Simulation summary

r²SCAN+rVV10 and PBEsol run on CuGdBaTe3 (Cmcm) finished: high-frequency relative permittivity = 9.91, ionic dielectric constant ε_ion = 7.31, refractive index n = 3.15, Δn = 0.288, sub-gap reflectivity R = 0.268, αel = 33.4 Å³ per formula unit
r²SCAN and r²SCAN+rVV10 run on ZnInAlSe4 (I-4) finished: high-frequency relative permittivity = 6.24, ionic dielectric constant ε_ion = 3.05, refractive index n = 2.50, Δn = 0.005, sub-gap reflectivity R = 0.183, αel = 27.1 Å³ per formula unit